(101) surface of α-cristobalite SiO2 bearing 2.4 trimethylsiloxy and 2.4 OH groups per square nanometer, Cl atom (in Cl2OS; bonded to S; Cl-S 2.06 Å) of reacted SOCl2 (turned into CH3Cl2OS (with CH3 from the slab, on Si)), θ = 0.61 nm⁻²; r²SCAN ΔSCF on r²SCAN+rVV10 geometries (remark: its lab check passed, but had no case like this; one of several forms of this termination; other products may be lower; less sure, as electrons probably drifted into a level that the hole pulls down); Cl 2p3/2 binding energy (referenced to the vacuum level of the adsorbate-free surface, calibrated to one measured line): 204.92 eV
a single Ta adatom on bare NiAl(110), unreacted with the surface; r²SCAN+rVV10 (remark: this method missed its lab check); binding energy relative to the free atom (positive = bound): 5.30 eV
the aqueous cleavage of the Si-O bond of Si(OH)3-OAs(OH)2 (a cluster model of arsenic-doped oxide) by HF with H3PO4, 3 further explicit waters, etchant at 1 mol/L, its parts already together, associative path; ωB97M-V/C-PCM//B3LYP-D4 (remark: this method missed its lab check); Δ‡G at 25 °C (greatest increase from the reactants or any preceding local minimum): 53.9 kJ mol⁻¹; log10(k_Eyring/s⁻¹) per bond at 25 °C with 1 mol/L pre-associated etchant: 3.4
hexagonal N1 Nb1 (P-6m2), bismuth replacing niobium, chemical potentials bounded by the elemental phases or spontaneous vacancy formation, competing compounds not considered; RPBE on r²SCAN geometries (remark: not checked against measurements); Bi impurity formation energy in the Nb-rich limit, referenced to bulk Bi: 6.46 eV; Bi impurity formation energy in the N-rich limit, referenced to bulk Bi: 4.55 eV
the gas-phase dissociation In(iPr)2 → In(iPr) + iPr; CCSD(T)//ωB97X-D3(BJ) (remark: not checked against measurements); bond dissociation energy (BDE) at 0 K: 0.78 eV
Ta (P42/mnm), interstitial Zn; RPBE on r²SCAN geometries (remark: not checked against measurements); Zn defect formation energy (reference: elemental bulk Zn): 2.85 eV
alpha-Al2O3 (R-3c), Os on Al's site, charge +1, spin 1, about C1 symmetry, nucleus: O with 3 Al at 1.87 to 2.04 Å and 1 Os at 1.94 Å, 1.94 Å from the atom with the most spin; PBEsol on HSE06 geometries (remark: not fully relaxed; the sign means little, as η is near 1); nuclear quadrupole coupling constant of ¹⁷O: -2.96 MHz
clean AlN(10-10), surface Al atom (bonded to 3 N, and to C of the adsorbate; 0.2 Å above the adsorbate-free surface's top heavy atom) beside reacted SiMe3(NHSiMe3) (split into C5H16NSi2 (on Al and N) and CH3 (on Al)), θ = 0.59 nm⁻²; r²SCAN+rVV10 (remark: other products may be lower); min. Al-N bond distance: 1.90 Å; longest Al–N bond length: 1.99 Å; bond length between surface Al and adsorbate C: 1.99 Å
TaC (Fm-3m), Br migration by the interstitial mechanism, at rest Br takes a site of C and pushes that atom out; r²SCAN+rVV10 on rescaled r²SCAN geometries (remark: not checked against measurements; the small cell strains the interstitial, raising its energy; the small cell strains the saddle, raising its energy; a lower path may have been missed); 3D migration energy barrier E_m without zero-point correction: 4.62 eV; E_m for 3D diffusion (incl. r2SCAN ZPE): 4.61 eV
orthorhombic Si2 Zr1 (Cmcm), solute Cr atoms, chemical potentials bounded by the elemental phases or spontaneous vacancy formation, competing compounds not considered; r2SCAN meta-GGA (remark: this method missed its lab check; may not be converged with the cell's size; this route is in doubt); equilibrium activation energy for diffusion by the Zr vacancy mechanism, relative to its most stable site (Zr-rich limit): 9.31 eV; Si-rich equilibrium activation enthalpy of diffusion via V_Zr, with its most stable site as the zero of energy: 5.94 eV
EtSH adsorbed on zinc-blende ZnS(110), with one H2S for each top Zn, a third of them split into SH and H, not dissociated, surface concentration 0.82E14 cm-2; r²SCAN+rVV10 (remark: not checked against measurements; at best metastable, as a reacted form is lower in r2SCAN+rVV10); adsorbate binding energy E_b (more negative = stronger binding): -0.42 eV
a-InGaO (In:Ga = 1:1), O atom (bonded to 3 In and 1 Ga at 1.90 to 2.38 Å), quenched sample no. 8, free of defects; LAK on r²SCAN geometries (remark: such values missed their lab check; a learned potential made the glass); ¹⁷O quadrupolar coupling constant C_Q: -3.71 MHz
the gas-phase dissociative ionization e⁻ + CoCp(CO)(SMe2) → CoCp(CO)⁺ + Me2S + 2 e⁻; r²SCAN-D4//ωB97X-D3(BJ) (remark: not checked against measurements; the double hybrid and the other functionals disagree; a ground state's spin is unsure); thermochemical onset at 0 K: 8.70 eV
NO* on CH3-precovered Ru(0001), 5.9 CH3 nm⁻², slab area 1.02 × 10⁻¹⁴ cm² per cell; rev-vdW-DF2; d(N_ads–Ru_surf), shortest: 2.02 Å; d(N–O) in the adsorbate: 1.25 Å
cubic Ir (Fm-3m), random substitution of iridium by zinc, concentration of 5.8 per 100 host sites; DFT (PBEsol); RMS atomic displacement from lattice sites: 0.01 Å; largest principal strain against the equal-volume perfect lattice in any cell, good to 2 points: 0.0 %
amorphous Ga2O3, O atom (bonded to 3 Ga; to 4 Ga without the defect; 2.35 Å from the defect) at interstitial H (charge -1; as H on metal; nearest metals Ga at 1.5 Å, Ga at 2.2 Å, Ga at 2.7 Å, Ga at 2.8 Å and Ga at 2.9 Å); HSE06 on r²SCAN geometries (remark: such values missed their lab check; a learned potential made the glass; usually not the lowest form at this charge); ¹⁷O quadrupolar coupling constant C_Q: 3.74 MHz
a-Al2O3-coated a-InGaZnO4, In atom (bonded to 5 O at 2.04 to 2.43 Å; 3.5 Å from the defect's centre; 0.5 Å into the amorphous InGaZnO4 from the interface) at an O vacancy with added S (charge +6; 0.9 Å into the amorphous InGaZnO4 from the interface) in a stack; HSE06 ΔSCF (remark: atoms' shifts narrowly missed their lab check; one small model of the interface; includes a wider rearrangement of the stack; an unsure alignment; atoms move off their sites); In 3d binding energy shift relative to the average inside the defect-free amorphous InGaZnO4: 1.36 eV
a bilayer of GaSe-type In2SeTe (Te-In-In-Se from the bottom) on GaSe-type In2SeTe (Se-In-In-Te from the bottom) in AbbA BccB stacking, sites lettered from the bottom, anions in capitals; rev-vdW-DF2 (remark: not checked against measurements; sensitive to the choice of valence shells); vdW gap d_vdW (atomic plane to atomic plane): 3.284 Å
a regular Si-Si bond with added H and OH near the interface of SiO2 on Si0.75Ge0.25(001) strained to Si, 1.6 Å into the Si0.75Ge0.25 from interface 1; HISS (remark: one site in one model; one charge is only metastable; a lower structure may be missing; its depth differs with its charge; the same calculation in HSE06 missed its lab check); defect transition level (+2/0) above E_V of Si0.75Ge0.25: -0.20 eV; defect transition level (+1/0) above E_V of Si0.75Ge0.25: -0.46 eV
second intermediate in the aqueous cleavage of the Si-Si bond of Si(NH2)3-SiH3 (a cluster model of silicon-rich nitride) by F⁻, 3 further explicit waters, etchant at 1 mol/L, associative path; at this point: with the bond broken and a new group on the center; ωB97M-V/SMD//B3LYP-D4; charge of the central Si in Knizia's intrinsic atomic orbital scheme: 1.85 e; IAO-derived partial atomic charge on the Si being displaced: -0.31 e; Wiberg bond index of the newly formed Si–F bond: 0.60
nitrogen vacancy with an added hydrogen atom near the interface of Si3N4 deposited on the polar faces of GaN, GaN(0001)/a-Si3N4, Ga face, interface 1, distance 1.5 Å into a-Si3N4; r2SCAN meta-GGA (remark: one site in one model; one charge is only metastable; the glass itself may hold the carrier; the passivant doesn't stay bonded at the defect; the defect moves or rebonds away from this site; the same calculation in HSE06 missed its lab check); defect transition level (+1/0) above E_V of GaN: 0.32 eV
wurtzite GaN (P6_3mc), boron replacing gallium paired with calcium replacing gallium, charge 0, spin 1/2, about Cs symmetry, nucleus: Ga with 4 N at 1.92 to 2.02 Å, 5.25 Å from the atom with the most spin, mean of 2 alike; PBEsol on HSE06 geometries; nuclear quadrupole coupling constant (NQCC) of gallium-69: 17.1 MHz; atomic spin population (Voronoi partitioning): 0.000 electrons
4H-SiC (P63mc), Mn on C's site, 4H polytype, quasi-cubic (k) C site, charge +1, 2 unpaired electrons, Mn relaxed off the site, like an interstitial beside a vacancy; DFT (PBEsol) (remark: from a small supercell, whose images affect the defect strongly); 4th shortest Mn···Si contact distance among Si atoms adjacent to Mn or to its initial position: 2.78 Å; Mn–Si stretching force constant for the 4th nearest Si among the neighbors of Mn and of its initial site: -1.1 eV/Å²
added Co atom in a-GeO2, Fermi level in the centre of the gap; PBEsol on r²SCAN geometries (remark: not checked against measurements; a learned potential made the glass); thermodynamically stable charge state: 2 e
a free-standing (110) film of 6 cation layers cut from rutile (P42/mnm) GeO2, 2×1 cell, bare, doped with 1 Si for Ge per 36 Å² cell, dopants in the middle layers; one-shot HSE06 on r²SCAN+rVV10 orbitals and geometries (remark: not checked against measurements; the k-mesh can miss a band edge); ionisation potential referenced to the higher of the two faces' vacuum levels: 9.12 eV; IP (surface with the lower vacuum level): 9.07 eV; E_vac − E_CBM at the surface with the higher vacuum level: 5.72 eV; electron affinity of the surface with the lower vacuum level: 5.66 eV; calculated energy band gap (counting any surface states): 3.4 eV
CH2C* dissociation into CH2* and C* on Rh(100); harmonic transition-state theory on optB88-vdW//rev-vdW-DF2 (remark: the same calculation in rev-vdW-DF2 missed its lab check on barriers; further bonds break past the saddle); log10 of the rate constant of the forward reaction in s⁻¹ at 200 °C: 1.1; log10 of the rate constant of the forward reaction in s⁻¹ at 300 °C: 3.2; log10 of the rate constant of the forward reaction in s⁻¹ at 400 °C: 4.7; log10 of the reverse rate constant in s⁻¹ at 300 °C, per site at unit coverages: 1.5
hydroxylated monoclinic HfO2(001), with 7.6 bridging OH per nm², F atom (bonded to B, and to Hf of the surface) of intact adsorbed BF3, coverage 0.95 per nm²; r²SCAN on r²SCAN+rVV10 geometries; ground-state Bader charge of F: -0.81 e; net Bader charge of the core-ionized fluorine atom, core-hole charge included: -0.03 e; Bader electrons gained by the adsorbate upon core-hole creation (overestimates the charge transfer): 0.16
Ni-for-Ti substitutional defect at the coincidence heterointerface between C54 TiSi2(001) and two stacked graphene sheets, most stable site, one solute atom per 0.59 nm², matched at 1:4 surface cells, rotated by 0.1°, graphene strained by -2.8% and -3.4%, with a the shortest axis and c the longest; r²SCAN+rVV10 (remark: an idealized interface, with no sites tried inside the graphene); distance from the Ni solute to the nearest Si atom: 2.26 Å; distance from the Ni solute to the nearest Ti atom: 2.94 Å; Q_Bader(Ni solute): -0.45 e; Voronoi cell volume of the Ni solute: 14.7 Å^3
ordered Hf0.5Zr0.5O2 (Pc), nitrogen replacing oxygen paired with yttrium replacing hafnium, polar orthorhombic phase, Hf and Zr in alternate (001) planes, charge +3, spin 1/2, on the O site with 2 Hf and 1 Zr at a mean 2.11 Å, about C1 symmetry, nucleus: N with 2 O at 1.33 to 1.35 Å, 2 Zr at 2.26 to 2.74 Å and 1 Y at 2.34 Å, part of the defect and with the most spin; r²SCAN on HSE06 geometries (remark: in a test radical the isotropic part was over 25% off the all-electron value); a_iso(¹⁴N): 41.2 MHz; ¹⁴N dipolar HFCC A_dip (A∥ = A_iso + 2A_dip): 33.6 MHz
C vacancy near the interface of a SiO2 layer on 4H-SiC(1-100), in 4H-SiC at 0.2 Å from interface 2, a (1O, 3Si)-coordinated site; HISS (remark: one site in one model; the defect moves or rebonds away from this site; includes a wider rearrangement of the stack; the same calculation in HSE06 missed its lab check); effective U for charge state +1: -0.27 eV; effective U for charge state 0: 4.07 eV; effective U for charge state -1: -0.44 eV
single tin adatom supported on monolayer SnS2 in the 1T phase; DFT (PBEsol) (remark: the same calculation in r2SCAN+rVV10 missed its lab check on metal adatoms); adatom adsorption energy E_ads (gas-phase atom as zero, negative if bound): -2.927 eV
amorphous In2O3, In atom (bonded to 6 O; to 5 O without the defect; 3.65 Å from the defect) at an O vacancy with one H 3.8 Å away (charge -1; as H on metal; the missing O was bonded to 3 In; the metals nearest to the vacant site are In at 1.8 Å, In at 1.9 Å, In at 2.2 Å, In at 3.5 Å and In at 3.5 Å); LAK on r²SCAN geometries (remark: such values missed their lab check, which had only other elements; a learned potential made the glass; it may ionize in a larger cell; metals trap two of the electrons, and in HSE06 such forms are almost never as stable as charge +1); ¹¹⁵In quadrupolar coupling constant C_Q: -158 MHz